Calculated properties

| compound | space group | method | density [g/cm³] | energy above competing phases [meV/atom] |
|---|---|---|---|---|
| PdRb2Br5 | P4/mmm | HSEsol | 4.09 | 12 |